DFT results

When the (110) surface of Rb2KOCl [Cmcm] (11.8 Å film) is calculated with PET-OMAD-S (machine-learned potential), the surface energy is 0.2 J/m2. When the (11-20) facet of Ga4CuNi2Y [R-3m, No. 166] (film thickness 8.1 Å) is calculated with HSE06 (remark: doubtful: it includes the strain energy of another functional's geometry), the surface energy is 1.3 J/m2. When the (10-11) facet of AlB2-type chromium diboride (film thickness 5.8 Å) is calculated with PBEsol, the surface energy is 1.7 J/m2. We ran HSE06 on the (001) facet of NiLaGe2 [Pnma, No. 62] (film thickness 10.5 Å) (remark: doubtful: it includes the strain energy of another functional's geometry) and found that its surface energy is 1.2 J/m2. We ran SevenNet-0 (machine-learned potential) on the (100) surface of MgZnO2 [Pmmn] (6.0 Å film) and found that its surface energy is 1.6 J/m2. When the (11-20) facet of Al2Y4La [R-3m, No. 166] (film thickness 8.0 Å) is calculated with HSE12s (remark: doubtful: it includes the strain energy of another functional's geometry), the surface energy is 1.1 J/m2. When the (100) facet of Pd5V [Cmmm, No. 65] (film thickness 7.7 Å) is calculated with HSE06 (remark: doubtful: it includes the strain energy of another functional's geometry), the surface energy is 1.6 J/m2. We ran HISS on the (10-10) facet of Al2Mo3Ti3 [R32, No. 155] (film thickness 4.1 Å) (remark: doubtful: it includes the strain energy of another functional's geometry) and found that its surface energy is 2.3 J/m2.